DFT results

r²SCAN gives the (10-17) surface of Na6LaBi3 [R-3m] an E$_{surf}$ of 0.42 J/m². r2SCAN+rVV10 gives the (001) facet of KLi$_{2}$Al$_{3}$AsP$_{3}$ [Imm2] (remark: may be polar) an E$_{surf}$ of 0.89 J/m². r²SCAN predicts that the (1 1 1) surface of Ge1 N1 O3 P1 [No. 1] (remark: may be polar) has an E$_{surf}$ of 1.40 J/m². r2SCAN+U predicts that the (211) facet of Fe$_{2}$WO$_{6}$ [P4$_{2}$/mnm] has an E$_{surf}$ of 0.95 J/m². r2SCAN+D4 predicts that the (101) surface of TiSe5 [P21/m] has an E$_{surf}$ of 0.19 J/m². r2SCAN+rVV10 predicts that the (100) facet of Cu$_{2}$Se [P2$_{1}$/c] has an E$_{surf}$ of 0.21 J/m². r²SCAN predicts that the (01-18) surface of LiMgScTeSe2 [R3m] has an E$_{surf}$ of 0.44 J/m². r2SCAN+rVV10 predicts that the (001) facet of Ag$_{3}$NOF$_{8}$ [P4/n] has an E$_{surf}$ of 0.21 J/m². r²SCAN predicts that the (120) facet of Ba$_{2}$Si$_{3}$Te$_{2}$O$_{12}$ [Fdd2] (remark: perhaps lowered by a distortion) has an E$_{surf}$ of 0.90 J/m². r²SCAN predicts that the (103) facet of TlCu$_{2}$Se$_{2}$ [I4/mmm] has an E$_{surf}$ of 0.29 J/m². r²SCAN gives the (0 1 0) surface of B12 C2 Zn1 [No. 74] an E$_{surf}$ of 1.83 J/m². r²SCAN gives the (100) facet of YbNiSi$_{2}$ [Cmcm] (treated as non-magnetic) an E$_{surf}$ of 1.56 J/m². PBEsol gives the (001) surface of Hf2ZnSi2As2 [P-4m2] an E$_{surf}$ of 1.05 J/m². r²SCAN gives the (201) surface of MnFeNi2B3 [Pnma] an E$_{surf}$ of 2.57 J/m². r²SCAN predicts that the (111) facet of Ru$_{2}$B [P4$_{2}$/mnm] has an E$_{surf}$ of 1.76 J/m². r2SCAN+rVV10 gives the (10$\bar{1}$2) facet of LiBaSb [P6$_{3}$/mmc] an E$_{surf}$ of 0.68 J/m².